P-4m2 Ga2AsP(001) [zincblende (100)] on P4/nmm WO3(001); r²SCAN+rVV10; work of separation: 0.85 J/m²; shortest distance across: 1.87 Å; interface dipole: -1.71 eV
molybdenum trioxide (100) deposited on arsenic telluride (001); r²SCAN+rVV10; work of separation: 0.25 J/m²; shortest distance across: 2.86 Å; interface dipole: 1.40 eV
trigonal germanium dioxide (10-10) deposited on 1L tungsten diselenide; r²SCAN+rVV10 (remark: this method missed its lab check); static permittivity of the film's bulk crystal along the normal: 6.02; electronic permittivity of the film's bulk crystal along the normal: 2.99
niobium dioxide (100) deposited on yttrium phosphate (100); r²SCAN+rVV10; work of separation: 0.72 J/m²; shortest distance across: 2.22 Å; interface dipole: -0.12 eV
silver hexafluoroantimonate (100) deposited on aluminum nitride (10-10); r²SCAN+rVV10; work of separation: 1.11 J/m²; shortest distance across: 1.92 Å; interface dipole: -0.58 eV
c-BN(110) covered by NbCr2; r²SCAN with HSE06 band edges (remark: this method failed its lab check); electron barrier: 2.81 eV; hole barrier: 2.97 eV
AlGaSb2(110) covered by AuGa2; r²SCAN with HSE06 band edges (remark: this method failed a lab check: a barrier's change between two contacts on one III–V crystal; this method failed a lab check: a barrier's change between two nitrides or other such compounds on Si or Ge); electron barrier: 0.40 eV; hole barrier: 0.45 eV
silicon(111) covered by dinickel silicide, with interfacial Hf; r²SCAN with HSE06 band edges (remark: this method failed its lab check); electron barrier: 0.35 eV; hole barrier: 0.77 eV
indium phosphide (110)/cadmium germanium arsenide (110) heterostructure; r²SCAN+rVV10 with HSE06 band edges (remark: not checked against measurements); valence offset (film less substrate): -0.48 eV; conduction offset (film less substrate): 0.45 eV
Pnma Ni2Si(100) on I41/a SrWO4(112); r²SCAN+rVV10 with HSE06 band edges (remark: this method failed a lab check: a barrier's change between two metals on one substrate); electron barrier: 1.27 eV; hole barrier: 4.67 eV
dinickel boride (101) deposited on ScRh3(100); r²SCAN+rVV10; work of separation: 4.40 J/m²; shortest distance across: 2.12 Å; contact potential: 0.56 eV
β-Ga2O3(-201) covered by MgIr2; r2SCAN; interface energy: 0.22 J/m²
GaAs/Si0.03125Ge0.96875 on GaAs(110); HSE06 + spin-orbit coupling; hole barrier from the first layer into the second: -0.568 eV; computed first layer's gap: 1.304 eV; computed second layer's gap: 0.720 eV
palladium(111) on scandium disilicate (110); r²SCAN+rVV10 (remark: this method failed a lab check: a work of adhesion's change between two substrates); work of separation: 0.99 J/m²; work of adhesion (at most twice the metal's surface energy): 0.99 J/m²; contact angle: 118 degrees
neodymium aluminate (01-12) deposited on Bi2GeTe4(0001); r²SCAN+rVV10; shortest distance across: 2.04 Å
germanium(100) covered by PdSn3; r²SCAN with HSE06 band edges (remark: this method failed its lab check); electron barrier: 0.57 eV; hole barrier: 0.08 eV
barium telluride (100) deposited on rhombohedral lanthanum aluminate (01-12); r²SCAN+rVV10; shortest distance across: 2.62 Å
gallium nitride (000-1) covered by zirconium monoarsenide; r2SCAN; interface energy: 0.17 J/m²
palladium(111) on palladium monosilicide (011); r²SCAN+rVV10 (remark: this method failed its lab check); work of separation: 3.71 J/m²; work of adhesion (at most twice the metal's surface energy): 3.71 J/m²; contact angle: 16 degrees
silicon carbide (100) (F-43m) with a lutetium monosulfide (100) overlayer; r²SCAN+rVV10 with HSE06 band edges (remark: this method failed a lab check: a barrier's change between two metals on one substrate); electron barrier: 0.77 eV; hole barrier: 1.46 eV
Au on AlSb(001); r²SCAN with HSE06 band edges (remark: this method failed a lab check: a barrier's change between two contacts on one III–V crystal; this method failed a lab check: a barrier's change between two nitrides or other such compounds on Si or Ge); electron barrier: 1.05 eV; hole barrier: 0.52 eV; vs experimental value: Au on AlSb: Schottky barrier for electrons = 1.08 eV (n-type), Schottky barrier for holes = 0.54 eV (300 K, p-type)
a-HfO2 with a Cr3Mo overlayer; r²SCAN with HSE06 band edges (remark: a learned potential made the glass; doubtful); hole barrier: 3.957 eV
chromia(0001)/tetragonal hafnium oxide (001) heterostructure; r²SCAN+rVV10 with HSE06 band edges; valence offset (film less substrate): 2.39 eV; conduction offset (film less substrate): 0.63 eV
gallium arsenide (100) covered by nickel arsenide; r²SCAN with HSE06 band edges (remark: this method failed a lab check: a barrier's change between two contacts on one III–V crystal; this method failed a lab check: a barrier's change between two nitrides or other such compounds on Si or Ge); electron barrier: 0.68 eV; hole barrier: 0.55 eV; vs experimental value: NiAs on GaAs: Schottky barrier for electrons = 0.73 eV (n-type)
tungsten disilicide (001) deposited on silica(110) (I-42d); r²SCAN+rVV10; shortest distance across: 1.65 Å
germanium/gallium arsenide interface on ZnSe(110); HSE06 + spin-orbit coupling; hole barrier from the first layer into the second: 0.583 eV; computed first layer's gap: 0.713 eV; computed second layer's gap: 1.311 eV; vs experimental value: the interface of Ge with GaAs: valence band offset = 0.55 eV (in size)
a-Al2O3 with a Pt3Nb overlayer; r2SCAN (remark: a learned potential made the glass; this method failed a lab check: effective work function on HfO₂); effective work function: 4.902 eV
β-Al0.5In0.25Ga1.25O3/β-AlGaO3 interface on β-Ga2O3(010); a dielectric-dependent hybrid + spin-orbit coupling (remark: this method failed a lab check: barrier for holes); hole barrier from the first layer into the second: 0.090 eV
a-Sr0.6Ti0.4O1.4 deposited on 4H-SiC; r²SCAN with hybrid band edges (remark: a learned potential made the glass); hole barrier: 2.573 eV
zinc silicon arsenide (100)/zinc germanium arsenide (100) heterostructure, lattice match 3; r²SCAN+rVV10 with HSE06 band edges (remark: not checked against measurements); valence offset (film less substrate): -0.27 eV; conduction offset (film less substrate): 0.41 eV
Zr3GeO8(001) deposited on barium hexafluorogermanate (10-10); r²SCAN+rVV10; work of separation: 0.53 J/m²; shortest distance across: 2.39 Å; interface dipole: 0.48 eV
palladium(111) on hafnium silicate (101); r²SCAN+rVV10 (remark: this method failed a lab check: a work of adhesion's change between two substrates); work of separation: 1.29 J/m²; work of adhesion (at most twice the metal's surface energy): 1.29 J/m²; contact angle: 108 degrees